Calculated properties

* hexagonal Hf2CSe (space group P63/mmc), (11-20) facet, 8.5 Å thin film: HSE06 (remark: doubtful: it includes the strain energy of another functional's geometry) surface energy γ 2.3 J m-2
* Sc2TeSe (space group R-3m), (10-10) surface, 11.4 Å film: r2SCAN surface energy γ 0.9 J m-2
* tetragonal MgTiAu4 (space group P4/mmm), (110) facet, 9.6 Å thin film: HSE12s (remark: doubtful: it includes the strain energy of another functional's geometry) surface energy γ 1.1 J m-2
* cubic VRhSb (space group F-43m), (110) facet, 4.2 Å thin film: SevenNet-0 (machine-learned potential) surface energy γ 1.2 J m-2
* tetragonal Ca2Rh (space group I4/mcm), (101) facet, 6.9 Å thin film: r2SCAN surface energy γ 0.8 J m-2
* tetragonal Pt4Pd5Zn4 (space group I4/m), (110) facet, 13.7 Å thin film: r2SCAN surface energy γ 1.8 J m-2
* LaPtGeSi (space group P21/m), (110) surface, 9.0 Å film: vdW-DF3-opt2 (remark: doubtful: it includes the strain energy of another functional's geometry) surface energy γ 1.5 J m-2
* tetragonal BaCoRhGe2 (space group I-4m2), (100) facet, 8.1 Å thin film: PBEsol surface energy γ 1.2 J m-2
* triclinic Ti2TaNb3 (space group P-1), (100) facet, 10.4 Å thin film: r2SCAN+D3(BJ)-ATM surface energy γ 2.7 J m-2
* monoclinic Ag8Cu (space group C2/m), (100) facet, 8.7 Å thin film: EAM (force field) surface energy γ 1.0 J m-2
* Ca2BeN2 (space group I4/mmm), (100) surface, 7.0 Å film: PET-MAD-S 1.6 (machine-learned potential) surface energy γ 1.5 J m-2
* tetragonal PtNi2Cu5 (space group I4/mmm), (100) facet, 7.2 Å thin film: MACE-MPA-0 (machine-learned potential) surface energy γ 1.7 J m-2
* monoclinic MgZn2O3 (space group Cc), (010) facet, 4.8 Å thin film: HISS (remark: doubtful: it includes the strain energy of another functional's geometry) surface energy γ 1.3 J m-2
* SrScPt2Zn (space group I-4m2), (100) surface, 10.4 Å film: PBEsol surface energy γ 1.1 J m-2
* tetragonal Sr2CaAu2 (space group P4/mbm), (101) facet, 11.8 Å thin film: MS-PBEl (remark: doubtful: it includes the strain energy of another functional's geometry) surface energy γ 0.6 J m-2
* tetragonal Hf4TiC5 (space group I4/m), (100) facet, 10.8 Å thin film: rev-vdW-DF2 (remark: doubtful: it includes the strain energy of another functional's geometry) surface energy γ 2.8 J m-2
* orthorhombic LiLaSn2 (space group Cmcm), (001) facet, 11.3 Å thin film: SevenNet-l3i5 (machine-learned potential) surface energy γ 0.5 J m-2
* tetragonal TaIr (space group I41/amd), (110) facet, 9.6 Å thin film: PET-OMat-S (machine-learned potential) surface energy γ 2.5 J m-2
* rhombohedral Fe4Ni3 (space group R3m), (11-20) facet, 6.2 Å thin film: PET-OMat-S (machine-learned potential) surface energy γ 2.4 J m-2
* tetragonal ZrCoGe (space group P4/nmm), (100) facet, 13.3 Å thin film: r2SCAN surface energy γ 2.1 J m-2
* hexagonal ScPt2Zn (space group P63/mmc), (11-20) facet, 10.6 Å thin film: r2SCAN surface energy γ 1.5 J m-2
* tetragonal YZr2N3 (space group I4/mmm), (001) facet, 7.0 Å thin film: optB86b-vdW (remark: doubtful: it includes the strain energy of another functional's geometry) surface energy γ 1.9 J m-2
* Nb5V (space group C2/m), (100) surface, 9.7 Å film: HSE06 (remark: doubtful: it includes the strain energy of another functional's geometry) surface energy γ 2.2 J m-2
* monoclinic La2NiPtO6 (space group P21/c), (010) facet, 5.7 Å thin film: r2SCAN surface energy γ 1.4 J m-2